## BaCO3 (Pnma, orthorhombic), (001) slab, 8.9 Å thick film
HSE06@PBE results
ionisation energy: 5.45 eV

## NbMo2TiN4 (P2/m, monoclinic), W replacing Mo (site 2 of 2), 25% W-doped
DFT-r2SCAN results
lattice constant a: 4.977 angstrom
b lattice parameter: 2.870 angstrom
lattice parameter c: 5.674 angstrom
average of the 6 shortest interatomic distances from the doping site: 2.176 angstrom
relative change in volume per atom: 0.051 %